Calculated properties

When KInBr3 in R3 (on the lattice of KInCl3) is calculated with WC, the hole effective mass (harmonic mean over directions) is 0.807 m₀.
We ran DFT-r2SCAN on C38H22 in P2_1/c, No. 14 and found that its hole effective mass (harmonic mean over directions) is 3.010 m₀.
When palmierite-type strontium orthovanadate (+1.5% (0001) biaxial strain) is calculated with DFT-HSE06 (remark: doubtful), the hole effective mass (harmonic mean over directions) is 2.235 m₀.
When Pb2LiCuS2F2 in P-4m2, No. 115 (-1.2% (001) biaxial strain) is calculated with DFT-PBEsol, the hole effective mass (harmonic mean over directions) is 1.054 m₀, the strain energy is 1.724 meV per atom and the average in-plane stress (tensile positive) is -1.242 GPa.
When PdTl2F6 in P-3m1, No. 164 is calculated with DFT-r2SCAN, the hole effective mass (harmonic mean over directions) is 1.527 m₀, the shear modulus (VRH average) is 12.67 GPa, the Hill Young's modulus EH is 33.90 GPa, the C11 is 57.88 GPa and the C12 is 31.68 GPa.
We ran DFT-PBEsol on Hf2MoWO10 in Pm, No. 6 (+1% biaxial (001) strain at constant perpendicular cell length) (remark: doubtful) and found that its hole effective mass (harmonic mean over directions) is 2.590 m₀.
We ran rev-vdW-DF2 on S in P3221 (+1.5% biaxial strain in the (11-20) plane) (remark: doubtful: it relaxed to a cell whose proportions differ from the given one's by over 8%) and found that its hole effective mass (harmonic mean over directions) is 1.457 m₀, its strain energy is 2.376 meV per atom and its average in-plane stress (tensile positive) is 1.060 GPa.
We ran DFT-r2SCAN on RbCaCO3F in P-6m2, No. 187 (remark: doubtful) and found that its hole effective mass (harmonic mean over directions) is 1.607 m₀.
We ran MS2 on BaAg2SnSe3Te in P1, No. 1 and found that its hole effective mass (harmonic mean over directions) is 0.348 m₀.
We ran DFT-HSE06 on CaGdPTe in R3m, No. 160 and found that its hole effective mass (harmonic mean over directions) is 0.253 m₀ and its largest atomic spin magnetic moment is 6.887 μ_B.
When Al4P3Bi in I-42m is calculated with DFT-PBEsol (remark: doubtful), the hole effective mass (harmonic mean over directions) is 0.266 m₀.
When BaGe3O4 in P-62c, No. 190 (+2.4% (10-10) biaxial strain) is calculated with DFT-PBEsol, the hole effective mass (harmonic mean over directions) is 0.855 m₀, the strain energy is 5.294 meV per atom and the average in-plane stress (tensile positive) is 2.149 GPa.
When In7Te10 in R32 (at 1.5 GPa) is calculated with DFT-PBEsol, the hole effective mass (harmonic mean over directions) is 1.321 m₀.
We ran PBEsol+D3(BJ) on cesium iodate in R3m, No. 160 (-2.4% (0001) biaxial strain) and found that its hole effective mass (harmonic mean over directions) is 0.542 m₀, its strain energy is 5.771 meV per atom and its average in-plane stress (tensile positive) is -1.993 GPa.
We ran LDA+SOC on neon in Im-3m, No. 229 (under 2 GPa pressure) (remark: doubtful) and found that its hole effective mass (harmonic mean over directions) is 4.207 m₀.
We ran PBEsol+D3 on BaMgLa2O5 in Immm, No. 71 and found that its hole effective mass (harmonic mean over directions) is 1.937 m₀.